Q: What does r2SCAN+rVV10 give for C13H10N2O [P21]?
A: The electron effective mass is 3.80 m₀.

Q: What does HSE give for EuCa2SbBr3 [P4/mmm]?
A: The calculated energy band gap is 1.63 eV.

Task: estimate the r²SCAN result for Cu3PdLa2 [Fmmm].
Answer: second-order elastic constant C44 9.2 GPa, second-order elastic constant C55 17.8 GPa and second-order elastic constant C66 17.9 GPa

Q: What does r2SCAN+SOC give for needle-like strontium hafnium selenide?
A: The magnitude of the valence-band spin splitting is 0.00 meV, the linear spin-splitting coefficient for holes is 0.00 eV Å, the spin splitting ΔCB is 0.00 meV and the spin-splitting coefficient αCB is 0.00 eV Å.

Q: What does r²SCAN give for Ru2ZrBa3O9 [P63/mmc]?
A: The mean combined spin moment of each Ru atom and the polarization it induces is 1 Bohr magnetons.

Q: What does r²SCAN give for Ni2LaB [P6222]?
A: The volume per atom is 14.4 Å^3/atom.

Q: What does r²SCAN give for Gd3N2S [P-3m1]?
A: The VLT (10 nm film) is 80 %, the hyperbolic bandwidth is 0.32 eV and the avg. Im ε_inter for λ from 800 to 2500 nm is 8.2.

Q: What does r²SCAN give for In4Pt13Sc6 [Im-3m]?
A: The volume per atom is 18.4 Å^3/atom.